* Co2RuGeSi2 (P4mm, No. 99): r²SCAN mean density of states in a window of roughly ±0.4 eV centred on EF 0.337 states/eV per atom, spin polarization around the Fermi energy -23.45 %, largest atomic spin magnetic moment 0.969 Bohr magnetons
* NbTi (1 1 0) (P4/mmm, No. 123), 7.2 Å film: r²SCAN nearest-neighbor distance averaged over all atoms 2.762 Å, height difference between the highest and lowest nuclei in the film 4.825 Å, smallest interatomic separation 2.706 Å
* KLaS2 (potassium lanthanum sulfide) (R-3m, No. 166), (11-20) facet, 10.6 Å film: LDA CBM depth below vacuum 2.52 eV
* W2TaS6 (Cm, No. 8), nitrogen-for-sulfur substitution (N_S) (site 1 of 6), 1 in 30: HSE12 (remark: doubtful: the average over energy may be far from the value at the Fermi level itself, and can even change the other way) mean density of states in a window of roughly ±0.4 eV centred on EF 0.174 states/eV per atom
* Cu3CaGe4O12 (Im-3, No. 204): MACE-MPA-0 (machine-learned potential) V/N 9.9 Å³/atom
* D019 WIr3 (P63/mmc), (0001) surface, 8.8 Å film: r²SCAN work function φ 5.38 eV
* CuAu5Sn4, (110) film, about 12 Å thick, with Ag for the outermost Sn: HSE work function φ 4.37 eV
* Zr3Pd3GeSi2 (Imm2): optPBE-vdW (remark: doubtful) effective mass of electrons 0.72 m₀
* Ag2PdMg4 (R-3m, No. 166), platinum-for-silver substitution (Pt_Ag), 1 in 8: mBEEF mean density of states in a window of roughly ±0.4 eV centred on EF 0.326 states/eV per atom
* Hf8C3N4 (C2/m), Si substituting for C (site 1 of 2), 1 in 6: PET-MAD-S 1.6 (machine-learned potential) ΔE_sub 3.81 eV
* IrV3Zr2 (P6_3/mmc, No. 194): r²SCAN mean density of states in a window of roughly ±0.4 eV centred on EF 0.945 states/eV per atom
* NiSeS (R-3m, No. 166): r2SCAN+D3(BJ) formation enthalpy -0.36 eV per atom
* AgGaTe2 (I-42d), Nb substituting for Ag, 25% Nb: r2SCAN-L computed widest DOS gap near the Fermi level EF 0.203 eV, computed energy gap between occupied and unoccupied states 0.000 eV; vs lab value: undoped AgGaTe2 (chalcopyrite, I-42d): band gap = 1.32 eV (direct)
* MgTi2C (R-3m), Si substituting for C, 1 in 7: r²SCAN mean density of states in a window of roughly ±0.4 eV centred on EF 0.555 states/eV per atom
* SnNi2U (1 1 0) (Fm-3m, No. 225), 9.0 Å film: r²SCAN mean density of states in a window of roughly ±0.2 eV centred on EF 1.064 states/eV per atom, spin polarization around the Fermi energy 45.19 %, largest atomic spin magnetic moment 2.314 Bohr magnetons
* SnCaN2 (R-3m, No. 166): PET-OMAD-S (machine-learned potential) formation enthalpy -0.61 eV per atom
* RuCa2Si2 (C2/m, No. 12): optPBE-vdW computed band gap 0.00 eV
* In2ZnSr2 (C2/m, No. 12), neutral indium vacancy defect (Vac_In) (next to 2 Zn), 30-atom cell: BEEF-vdW mean density of states in a window of roughly ±0.4 eV centred on EF 0.690 states/eV per atom
* InZnRbAs2 (C2/m, No. 12): PET-OMAD-S (machine-learned potential) V/N 28.5 Å³/atom
* Sn4AuNi (P4/mmm, No. 123): PET-OMat-S (machine-learned potential) formation enthalpy -0.13 eV per atom
* Ga2AuBa (0 0 1) (Cmcm, No. 63), 10.8 Å film: WC work function φ 2.74 eV
* Zn2MgO3 (1 1 0) (C222_1, No. 20), 12.9 Å film: LDA E_vac − E_VBM 6.44 eV
* Cu3Ag2Pd4 (C2/m, No. 12): HSE mean density of states in a window of roughly ±0.4 eV centred on EF 0.262 states/eV per atom
* sinoite (disilicon dinitride oxide), sodium-for-silicon substitution (Na_Si), 1 in 12: DD-r2SCANH computed widest DOS gap near the Fermi level EF 3.331 eV, computed energy gap between occupied and unoccupied states 2.853 eV, total magnetic moment per cell 3 Bohr magnetons, largest atomic spin magnetic moment 0.633 Bohr magnetons